LDA predicts that VNbO₄ [Cmmm, no. 65] has a net magnetic moment μ of 0.30 μ_B/atom.
GGA-PBE gives a sheet of HfVSe2Te2 (-1% uniaxial strain along a shortest lattice vector) a DOS near E_F (about ±0.2 eV) of 0.492 states/eV per atom, a degree of spin polarisation around E_F of 66.32 %, a maximum local spin moment of 1.410 Bohr magnetons, a total energy per atom referenced to zero strain of 0.606 meV/atom and a 2D uniaxial stress σ (positive in tension) of -0.483 N/m.
GGA-PBE gives CsLiClBr [R3m] (at 0.5 GPa) a unit-cell parameter a of 4.274 Å, a cell parameter along the c axis of 22.89 Å, a ρ_calc of 3.511 g/cm³, a ⟨d_NN⟩ of 2.969 Å, a minimum first-shell distance around Br of 2.835 Å and a longest Br–neighbour distance in the first coordination sphere of 2.835 Å.
r2SCAN+rVV10 gives Sn₂S₃Se [Cm, no. 8] an energy relative to the Cm ordering with 38% unlike pairs of 3.864 meV/atom.
B3LYP predicts that PbTe [P6₃/mmc, no. 194] has a calculated minimum direct energy gap of 1.986 eV. In the lab, PbTe (rocksalt, Fm-3m) shows a smallest direct gap of 0.32 eV (300 K).
MACE-MPA-0 (machine-learned potential) predicts that HfTi₃Si₄ [Pmma, no. 51] (remark: doubtful: it relaxed to a cell whose proportions differ from the given one's by over 8%) has a formation energy of -0.51 eV/atom.
r²SCAN predicts that TaNbRu₆ [P4/mmm, no. 123] (uniaxial strain ∥ [100]: -1.5%) has a V/N of 14.5 Å³ per atom.
GGA-PBE predicts that spinel Sc₂MnSe₄ has a unit-cell parameter a of 11.14 Å, a ρ_calc of 4.430 g/cm³ and a ⟨d_NN⟩ of 2.581 Å. Experimentally, it has a = 11.11 Å (spinel).
GGA-PBEsol gives TiO2 [P3121] (+3.6% biaxial strain in the (0001) plane) a lattice strain Δd/d_0 of the (0001) planes of -4.880 %.
GGA-PBEsol gives Ag₃AuCu₂Sn₂ [Pm, no. 6] (+3% (010) biaxial strain) a DOS near E_F (about ±0.2 eV) of 0.265 states/eV per atom and an avg. in-plane stress (+ = tension) of 2.347 GPa.
GGA-PBEsol gives PbSi₄CGe₄ [Cm, no. 8] a formation energy of 0.27 eV/atom.
r²SCAN predicts that Co3Ag [Pmmm] (-3% biaxial strain in the (001) plane) has a net magnetic moment μ of 1.35 μ_B/atom.